According to PBEsol ΔSCF on r2SCAN+rVV10 geometries, a C atom (in CH3; bonded to 3 H, and to Ir of the surface) of reacted AlHMe2 (split into CH3Al (on Ir), H (on Ir) and CH3 (on Ir)) on bare Ir(111) (coverage 0.98 per nm²) (remark: not checked against measurements; other products may be lower) has a core-level C 1s binding-energy shift (relative to C bonded to 3 H and Al in gaseous AlHMe2, after adding the adsorbate-free surface's work function) of -1.28 eV. According to ωB97M-V/C-PCM//B3LYP-D4, the aqueous oxidation of the Si-Ge bond of Si(GeH3)2(OH)-GeH3 (a cluster model of SiGe) by H2O2 (3 further explicit waters, etchant at 1 mol/L, multistep oxidation) (remark: this method missed its lab check; in ωB97M-V/SMD it lies below a neighboring minimum, so is no barrier from that side) has an activation free energy ΔG‡ from the isolated reactants to TS1 at 25 °C (H transfer with formation of the Si-O bond) of 76.6 kJ/mol. According to ωB97M-V//ωB97X-D3(BJ), the gas-phase dissociation SeMe(SH)⁻ → Se(SH)⁻ + CH3 (remark: not checked against measurements) has an energy of dissociation at 0 K of 1.08 eV. According to DFT (PBEsol), the band of the symmetric Si-H stretch of SiH3 bonded to Si (one mode per cell) at the reacting site after the step SiH4(g) → SiH3* + H* (at the two atoms of one dimer (bare Si and bare Si)) on clean Si(001)-2×1 (2.4 nm² cell) (remark: not checked against measurements; the product may have lower forms; rough, from few k-points) has a total in-plane IR intensity per cell (both components added) of 48 km/mol. At the r2SCAN + dilute-defect thermodynamics level, PdSi [Pnma] (0.2 at.% excess Si) (remark: this method missed its lab check on diffusion in compounds; a lower path may exist) shows a Q_eff (E_f + Em) for diffusion via Pd vacancies, ∥ a, 300 °C of 2.38 eV, an apparent a-axis diffusion activation energy at 300 °C, Pd antisite–vacancy complex mechanism, formation plus migration of 5.96 eV, an apparent a-axis diffusion activation energy at 300 °C, Si antisite–vacancy complex mechanism, formation plus migration of 2.07 eV, an effective Ea of diffusion by the divacancy mechanism at 300 °C, a direction, sum of formation and migration energies of 2.43 eV and an effective activation energy for Si interstitial-mediated diffusion along the a axis at 300 °C (formation + migration) of 2.79 eV. At the r2SCAN+rVV10 level, one H2O molecule in low-density amorphous SiO2 network (at one cell's bottleneck, in a ring of 9 Si and 9 O atoms, centred 2.33 Å from the nearest atom of the undisturbed glass, closest contact H to O 1.86 Å) (remark: the glass is a bond-switching model) shows a jump distance of 3.1 Å, a maximum net host-atom displacement Δr_max for the jump of 0.4 Å, an energy barrier for that single jump from its higher-energy side at coarser settings of 0.32 eV and an Em of that single hop from its lower-energy site (coarser settings) of 0.41 eV. At the HSE06-D3(BJ)//r2SCAN+rVV10 level, the reaction Ti* + 4 HCOOH(g) → Ti vacancy holding 4 H + Ti(HCOO)4(g) at a top Ti atom (originally bonded to 5 O) on bare anatase TiO2(101) (1.55 nm² cell) (remark: r2SCAN+rVV10 missed its lab check on which materials etch; the last uptake includes an O atom's return to its site) shows a ΔE_overall per atom removed of 0.00 eV. At the DFT-LDA level, wurtzite Al0.67Sc0.33N with Si on 6.25% of the cation sites and compensating vacancies on 2.08% of the cation sites (stress-free, one quasi-random Al28Sc16Si3N48 cell, single domain) (remark: the same calculation in r2SCAN+rVV10 missed its lab check) shows a d33 of 28.7 pm/V, a d31 of -9.8 pm/V, a d15 of -3.5 pm/V and an effective d33,f of a film clamped by its substrate, along c of 14.69 pm/V. According to DFT (r2SCAN), an O atom (bonded to 2 Ga and 1 Zn; 3.49 Å from the defect) at an O vacancy holding two H (charge +2; as one H on metal and a hydroxyl; the missing O was bonded to 2 In and 1 Ga; nearest metals Ga at 1.9 Å, In at 2.0 Å, In at 2.3 Å, Ga at 3.3 Å and Zn at 3.6 Å) in melt-quenched amorphous InGaZnO4 (quench rate 3 K/ps) (remark: not checked against measurements; a learned potential made the glass; without the cell's charged background, about 0.2 eV higher per unit of positive charge; with the core hole its sign may differ) has an O 1s binding energy shift in the initial-state approximation, relative to the O mean in the pristine film of -0.14 eV and an initial-state ΔBE(O 1s) vs. the same atom without the defect of 0.05 eV. According to r2SCAN+rVV10 on rescaled rev-vdW-DF2 geometries, Mo in place of one Cu atom 3.7 Å below the Cu(110) surface (remark: the same calculation in rev-vdW-DF2 missed its lab check on pure metals) has an E_f(Mo_Cu) with respect to solid Mo and Cu of 1.89 eV. According to DFT (r2SCAN), a phosphorus atom occupying an aluminum lattice site (P_Al) in sapphire (alumina) (net spin 1 μB at charge +1 and 0 μB at charge 0) (remark: one charge is never the lowest (negative U); this method missed its lab check) has a charge-state transition level (+/0) referenced to the VBM of 3.68 eV and a donor ionization energy (+/0) of 3.47 eV. At the HSE06 on r2SCAN geometries level, an O atom (bonded to 3 Zn; 3.88 Å from the defect) at an O vacancy (charge +2; the missing O was bonded to 4 Zn; nearest metals Zn at 1.9 Å, Zn at 2.3 Å, Zn at 2.3 Å, Zn at 2.6 Å and Zn at 3.1 Å) in amorphous In-Zn oxide (In:Zn = 1:5) (remark: such values missed their lab check; a learned potential made the glass) shows a ¹⁷O quadrupolar coupling constant C_Q of 3.99 MHz. At the binary-encounter-Bethe (BEB) theory on Hartree-Fock orbitals with an ωB97M-V threshold level, gaseous Si(O)H2 (name: dihydridooxosilicon) (remark: not checked against measurements) shows an electron kinetic energy at the ionisation cross-section peak (E_peak) of 76 eV. At the RPBE//rev-vdW-DF2 level, OH/RhSi(011) adlayer system with Si termination (MnP-type, b < a < c) (1.58 nm² cell) (remark: not checked against measurements; the surface itself rearranges; at best metastable in rev-vdW-DF2) shows an average formation energy per adsorbate with respect to H2O and H2 gases, 13.9 adsorbates/nm² of -0.18 eV. At the LDA on r2SCAN+rVV10 geometries level, a shorted metal-ferroelectric-metal structure of Pca2_1 Hf0.5Zr0.5O2(001) with Mo(110) as top and bottom electrodes (8 cation planes thick, ordered alloy, bcc Mo strained to fit the film, abrupt single-domain model, polarization counted from cubic fluorite, with La in place of all the outermost cations and 1/2 O removed for each outermost cation at its top interface, polarized toward the top interface) (remark: the same calculation in HSE06 missed its lab check) shows an electron barrier height for polarization directed away from the interface of 1.29 eV, an electron barrier height for polarization directed toward the interface of 1.22 eV, a hole barrier Φh at the interface with negative bound polarization charge of 2.68 eV and a hole barrier height for polarization directed toward the interface of 2.75 eV. At the DFT (r2SCAN) level, a free-standing 1.77 nm thick (111) film of RuSi (ruthenium monosilicide) [Pm-3m] (21 atomic layers, both faces Si-terminated, 300 K, current along [10-1], by projection on atomic spheres) shows a fraction of the ballistic conductance carried by layer 7 from the top (Si) of 2.2 %, a fraction of the ballistic conductance carried by layer 8 from the top (Ru) of 6.7 %, a fraction of the ballistic conductance carried by layer 9 from the top (Si) of 2.0 %, a fraction of the ballistic conductance carried by layer 10 from the top (Ru) of 7.3 % and a fraction of the ballistic conductance carried by layer 11 from the top (Si) of 2.0 %.